Simulation summary

When Mn$_3$Pd [#115] is calculated with DFT (r2SCAN), the net magnetic moment μ is 0.00 μB/atom.

We ran r2SCAN+rVV10 on AlCuSTe [#9] and found that its net magnetic moment μ is 0.00 μB/atom.

We ran r2SCAN+rVV10 on CO$_2$ [#167] and found that its net magnetic moment μ is 0.00 μB/atom.

We ran r2SCAN+rVV10 on Ge$_3$S$_4$Sr [#6] and found that its net magnetic moment μ is 0.00 μB/atom.

We ran hybrid DFT (HSE06) on O$_{32}$SnSr$_7$Ti$_{12}$ [#8] and found that its net magnetic moment μ is 0.00 μB/atom.

When CCr$_2$Ga [#194] is calculated with DFT (r2SCAN), the net magnetic moment μ is 0.00 μB/atom.

When Sc4Nb4(PO4)8(SO4)3(SeO4) [P1] is calculated with r2SCANh, the net magnetic moment μ is 0.00 μB/atom.

When Ca$_3$NaPd$_8$ [#160] is calculated with DFT (r2SCAN), the net magnetic moment μ is 0.00 μB/atom.

When H$_2$I$_2$U [#164] is calculated with r2SCAN+rVV10, the net magnetic moment μ is 0.00 μB/atom.

When La5PS4 [I4/mmm] is calculated with r2SCAN+rVV10, the net magnetic moment μ is 0.00 μB/atom.

We ran DFT (r2SCAN) on Ba$_3$O$_6$Te [#148] and found that its net magnetic moment μ is 0.00 μB/atom.

We ran DFT (r2SCAN) on La2Au [Pnma] and found that its net magnetic moment μ is 0.00 μB/atom.

When NaScGe2O6 [C2/c] is calculated with DFT (r2SCAN), the net magnetic moment μ is 0.00 μB/atom.

We ran DFT (r2SCAN) on Co$_3$Pa [#221] and found that its net magnetic moment μ is 0.37 μB/atom.

When Ra3In2(PO4)4 [P21/c] is calculated with hybrid DFT (HSE06), the net magnetic moment μ is 0.00 μB/atom.

We ran r2SCAN+rVV10 on matlockite (ClFPb) and found that its net magnetic moment μ is 0.00 μB/atom.

We ran DFT (r2SCAN) on InNSc$_2$ [#63] (remark: the magnetic order is undecided) and found that its net magnetic moment μ is 0.14 μB/atom.

When InMg$_4$Rh$_5$ [#123] is calculated with DFT (r2SCAN), the net magnetic moment μ is 0.00 μB/atom.

We ran r2SCANh on FeNi$_{15}$O$_{48}$Sr$_{16}$ [#8] (remark: the magnetic order is undecided) and found that its net magnetic moment μ is 0.03 μB/atom.

We ran DFT (r2SCAN) on PdTiZr [#38] (remark: the magnetic order is undecided) and found that its net magnetic moment μ is 0.09 μB/atom.

We ran r2SCAN+U+rVV10 on AgMg3Cr8F48 [P-1] (remark: the magnetic order is undecided) and found that its net magnetic moment μ is 0.12 μB/atom.

We ran DFT (r2SCAN) on LaO$_{11}$Sr$_2$Ta$_3$ [#44] and found that its net magnetic moment μ is 0.00 μB/atom.

When CaO$_6$V$_3$ [#71] is calculated with DFT (r2SCAN), the net magnetic moment μ is 0.20 μB/atom.

We ran HSE06+D3 on Ga$_4$GeSb$_2$Te [#82] and found that its net magnetic moment μ is 0.00 μB/atom.